Computed values

| crystal | space group | case | functional | remark | result |
|---|---|---|---|---|---|
| In-Ga-O in the amorphous phase (In:Ga at. ratio 1:1) | - | O atom (bonded to 3 In and 1 Ga; 3.16 Å from the defect) at an O vacancy (charge +2; the missing O was bonded to 2 In and 1 Ga; nearest metals In at 2.3 Å, In at 2.4 Å, Ga at 3.3 Å, In at 3.4 Å and In at 3.6 Å) | HSE06 on r2SCAN geometries | such values missed their lab check; a learned potential made the glass | ¹⁷O QCC (C_Q) 1.40 MHz |
| 4H-silicon carbide | - | complex formed by Ga incorporated on the Si sublattice and B incorporated on the Si sublattice (Ga_{Si}–B_{Si}), 4H polytype, charge -1, C1 symmetry, local vibrational mode: the 3rd highest of 3, in a phonon gap | HSE06 at r2SCAN's lattice | its lab check passed, but had no case like this | harmonic mode frequency ω (96-site supercell, Brillouin zone sampled at one point) 657 1/cm |
| aqueous MoO2(OH)-OMoO2OH + HF2⁻ reaction (Mo–O cleavage, MoO3 cluster model) | - | 4 further explicit waters, etchant at 1 mol/L, a path on which the metal first binds the new group | ωB97M-V/SMD//B3LYP-D4 | this method missed its lab check; includes the metal's uptake of water; the metal may hold too few waters; forms with a further bridge, which can be much lower, were left out | reactant-complex free energy at 25 °C, referenced to the free reactants -9.2 kJ mol⁻¹; G_rel of the 1st TS (forming Mo–F bond, 25 °C, zero at separated reactants) 2.8 kJ mol⁻¹; relative Gibbs energy of intermediate 1 (bond intact, new group other than H2O on the metal center, 25 °C, separated reactants = 0) -40.6 kJ mol⁻¹; ΔG‡ of TS2 (Mo–F bond making with H transfer, 25 °C) measured from the separated reactants -14.8 kJ mol⁻¹; ΔG of the second intermediate vs. separated reactants (bond intact, new ligand other than H2O on the metal, 25 °C) -42.2 kJ mol⁻¹; ΔG‡ for H transfer via TS3 measured from the separated reactants at 25 °C -34.2 kJ mol⁻¹ |
| ordered In0.75Al0.25As | P-43m | Ag incorporated on the In sublattice (Ag_{In}), an ordered alloy | r2SCAN+rVV10 | - | closest silver–arsenic distance, charge state -1 2.55 Å; Δr(Ag) from the lattice site, q = -1 0.01 Å; closest silver–arsenic distance, charge state -2 2.55 Å; Δr(Ag) from the lattice site, q = -2 0.02 Å |
| a-HfOF2 | - | reaction Hf(CO)* + 4 F* → Hf vacancy + HfF4(CO)(g) at a top Hf atom (originally bonded to 6 F), 1.39 nm² cell | RPBE//r2SCAN+rVV10 | not checked against measurements; a state may be metastable; one site of one small amorphous model | etch product desorption energy -0.03 eV |
| Ga-Zn-O in the amorphous phase (Ga:Zn at. ratio 1:5) | - | O atom (bonded to 4 Zn; 3.09 Å from the defect) at interstitial H (charge -1; as a hydroxyl; nearest metals Zn at 2.4 Å, Zn at 2.6 Å, Zn at 2.7 Å, Zn at 2.7 Å and Zn at 2.7 Å) | HSE06 on r2SCAN geometries | such values missed their lab check; a learned potential made the glass; metals trap two of the electrons, and in HSE06 such forms are almost never as stable as charge +1; includes a lasting rearrangement of the glass | ¹⁷O QCC (C_Q) -2.43 MHz |
| bare AlN(10-10) | - | ordered monolayer of the phosphonic acid C10H6F17O3P (R-PO(OH)2 → RPO3H* + H*, R = 1H,1H,2H,2H-perfluorodecyl, H* on a surface anion), 2.59 molecules per nm², 2 per cell | BEEF-vdW on rev-vdW-DF2 geometries | not checked against measurements; protons moved, so the layer isn't quite the equation's product | grafting energy per molecule from the vapour onto the ungrafted surface (favourable when negative) -6.90 eV |
| bare RuO2(110) | - | ordered monolayer of the carboxylic acid C5H10O2 (R-COOH → RCOO* + H*, R = butyl, H* on a surface anion), 5.1 molecules per nm², 2 per cell | rev-vdW-DF2 | this kind of calculation missed its lab check; r2SCAN+rVV10's magnetism here may be an artefact; such tilts were far too large; not every molecule is bonded to the surface; protons moved, so the layer isn't quite the equation's product; without spin, though the layer may be magnetic | mean tilt angle θ of the tails relative to the surface normal 34 ° |
| SiHCl3 adsorbate on the Si termination of TiSi2(111) (C54 structure) with an existing bromine adlayer of 8.8 atoms nm⁻² | - | 1.36 nm² cell | rev-vdW-DF2 | the surface itself rearranges; the layer has a lower arrangement that the search missed; the search may have missed a lower arrangement of the layer; may include a further rebuilding of the surface; the layer is metastable | maximum Cl-Si bond length within the adsorbate 2.05 Å; silicon–hydrogen bond length in the adsorbate 1.48 Å |
| aqueous reaction of HCl with TaO(OH)2-NHTaO(OH)2 (a model cluster for the oxidised surface of tantalum nitride) that breaks the Ta–N bond | - | 3 further explicit waters, etchant at 1 mol/L, its parts already together, a path on which the metal first binds the new group | LC-ωPBE-D3(BJ)/SMD//B3LYP-D4 | this method missed its lab check; the change with temperature is unreliable; the metal has fewer neighbors than in many solids, so may react far more easily than its film; the metal may hold too few waters; ωB97M-V's barriers on metals are below measured ones; forms with a further bridge, which can be much lower, were left out | log10 of the Eyring rate constant per bond (s⁻¹) at 80 °C and 1 M preassociated etchant 5.4 |
| Si-Si bond oxidation in an aqueous medium with HO2⁻ as the oxidant (silicon represented by a SiH2(SiH3)-SiH3 cluster) | - | no further explicit waters, etchant at 1 mol/L, multistep oxidation | LC-ωPBE-D3(BJ)/SMD//B3LYP-D4 | this method missed its lab check; with so few waters the separated reactants lie too high, so the etchant seems too reactive | reactant-complex free energy at 25 °C, referenced to the free reactants 24.8 kJ mol⁻¹; relative Gibbs free energy of Int1 (bond unbroken, 25 °C, separated reactants = 0) -1.0 kJ mol⁻¹; relative free energy of the second TS (reference: separated reactants), new Si–O bond forming as an Si–O bond breaks, 25 °C 27.2 kJ mol⁻¹; ΔG of the second intermediate vs. separated reactants (adduct, 25 °C) 1.0 kJ mol⁻¹; Gibbs energy of the third transition state relative to the separated reactants (Si-O forms, Si-Si breaks and O-O breaks, 25 °C) 44.4 kJ/mol; G_rel of the product complex (25 °C, reference: infinitely separated reactants) -498.1 kJ mol⁻¹ |
| hydroxylated α-Al2O3(0001) (15.3 bridging OH nm⁻²) | - | reaction O-H* + (O)2SiH(NMe2)* → (O)3SiH* + HNMe2 (later ligand exchange; following O-H* + SiH(NMe2)3 → O-SiH(NMe2)2* + HNMe2 and then O-H* + O-SiH(NMe2)2* → (O)2SiH(NMe2)* + HNMe2; the grafted Si is bonded to two O of the surface), 1.37 nm² cell | RPBE//r2SCAN+rVV10 | not checked against measurements | energy of the separated products relative to the initial state -0.36 eV |
| diffusion of the pair of substitutional P and a vacancy on Al sites along the Σ5 (310)[001] symmetric tilt grain boundary in θ-CuAl2 | - | - | r2SCAN | not checked against measurements | ΔE_m ([001]) 1.63 eV; ΔE_m ([1-30]) 2.25 eV; excess migration barrier over bulk for the easiest direction 0.71 eV; migration barrier in the easiest direction minus the bulk's, plus the segregation energy -0.68 eV |
| Al2SiO5 on GaN(0001) | - | Ga atom (bonded to 3 N at 1.98 to 2.00 Å; 0.0 Å from the defect's centre; 0.8 Å into the GaN from the interface at the Ga face (0001) of GaN) at a Ga dangling bond (backed by three N) (charge 0; spin moment 1 μB; 0.8 Å into the GaN from the interface at the Ga face (0001) of GaN) in a stack | HSE06 | one small model of the interface | net charge on Ga from ground-state IAO population analysis 0.60 e |
| amorphous In-Ga-Zn oxide (In:Ga:Zn = 2:3:1) | - | O atom (bonded to 1 In, 2 Ga and 1 Zn; 3.10 Å from the defect) at interstitial H (charge -1; as a hydroxyl; nearest metals Ga at 2.6 Å, Ga at 2.6 Å, Ga at 2.8 Å, Ga at 3.4 Å and Zn at 3.4 Å) | r2SCAN | such values missed their lab check; a learned potential made the glass; it may ionize in a larger cell; metals trap two of the electrons, and in HSE06 such forms are almost never as stable as charge +1 | ¹⁷O QCC (C_Q) -2.33 MHz; EFG tensor asymmetry 0.54 |
| GaN(0001), with three F for every four top Ga atoms | - | reaction Ga(Me2amd)* + F* + H(Me2amd)(g) → Ga(Me2amd)2* + HF(g) (Me2amd = N,N'-dimethylacetamidinate) at a top Ga atom (originally bonded to 3 N and 3 F), 1.40 nm² cell | r2SCAN+rVV10 | not checked against measurements; a state may be metastable; the polar slab has an unscreened field | ΔE_rxn for the ligand-uptake step 2.80 eV |
| zinc oxide (ZnO) | - | complex formed by F incorporated on the O sublattice and Ag incorporated on the Zn sublattice (F_{O}–Ag_{Zn}), charge 0, atom: F with 3 Zn at 2.07 to 2.09 Å and 1 Ag at 2.55 Å, part of the defect | r2SCAN ΔSCF | such values missed their lab check, which had only other elements | F 1s core-level binding energy shift relative to substitutional F on the O site in charge state +1 -0.64 eV; F 1s initial-state CLS vs. F_O (q = +1) -0.69 eV; final-state component of the F 1s CLS (vs. F_O with q = +1) 0.05 eV |
| the reaction SiH3Cl* → SiH3* + Cl* on Si-terminated Mo3Si(110) precovered with 3.0 CO per nm² | - | 1.35 nm² cell | harmonic transition-state theory on rev-vdW-DF2 | this method missed its lab check on clean surfaces' barriers | log10 k_fwd (s⁻¹) at 200 °C 10.3; log10 k_fwd (s⁻¹) at 300 °C 10.7; log10 k_fwd (s⁻¹) at 400 °C 11.0; log10 of the site-normalized backward rate constant in s⁻¹ at unit coverages, 300 °C 10.3; base-10 logarithm of the reaction probability per incident gas molecule at 300 °C, if not blocked by the layer 0.0 |
| third transition state in the aqueous cleavage of the Si-N bond of Si(NH2)F2-NHSiH3 (a cluster model of silicon nitride) by HF2⁻ with NH4⁺ | - | 3 further explicit waters, etchant at 1 mol/L, its parts already together, associative path; at this point: Si-O forms | B3LYP-D4/C-PCM | - | absolute value of the imaginary frequency 81 1/cm |
| InGaZnO4 | P2/m | Si on Ga's site next to Zn on Ga's site, with its cations ordered, net spin 1 μB at charge +1 and 0 μB at charge 0 | HSE06 | from an extrapolated curve; such barriers missed their lab check, and real ones can be far lower | electron capture barrier from Marcus theory (initial charge state +1) 0.93 eV; classical hole trapping barrier from configuration-coordinate potential energy curves, defect charge 0 before capture 0.06 eV; Marcus barrier for hole capture in charge state 0 0.09 eV |
| in-plane Ru diffusion at the Rh(111)/TiN(111) coincidence interface (N-terminated TiN) | - | matched at 16:13 surface cells, rotated by 13.9°, TiN strained by -0.4% and -0.4% | r2SCAN | this method missed its lab check; an idealized interface | Q = E_f + E_m along [-101] (E_f = 0 if no defect must form) 2.39 eV; Q = E_f + E_m along [1-21] (E_f = 0 if no defect must form) 2.39 eV |
| bare (110) surface of rutile GeO2 | - | etch step *OH + *OH → *O + H2O(g) (H2O forming from OH and a neighbouring OH; once the site has reacted with 2 HF), 1.07 nm² cell | rev-vdW-DF2//r2SCAN+rVV10 | not checked against measurements; sensitive to the slab's thickness; the initial surface may have a lower form | activation energy E_a 2.02 eV; reverse barrier from the adsorbed products 0.79 eV |
| reaction Ni(EtCp)2* → Ni(EtCp)* + (EtCp)* on Al/Ni-terminated NiAl(110) precovered with 7.3 CH3 per nm² | - | 1.64 nm² cell | RPBE//rev-vdW-DF2 | the barrier may be too high, as the path starts above the reactants' lowest state; a lower path, on which other bonds change too, may exist; the clean surface's value is doubtful | ΔΔE_TS (covered − clean, each vs. gas phase) 2.79 eV |
| the aqueous cleavage of the Si-N bond of SiF3-NHSiH3 (a cluster model of silicon nitride) by water | - | 2 further explicit waters, in pure water, an alternative to the lowest path found, associative path | r2SCAN-D4/SMD//B3LYP-D4 | this method missed its lab check; rough, as a constrained structure stands in for a saddle; ωB97M-V's Si-N barriers are far below those from measured etch rates | Δ‡G at 25 °C (greatest increase from the reactants or any preceding local minimum) 29.9 kJ mol⁻¹ |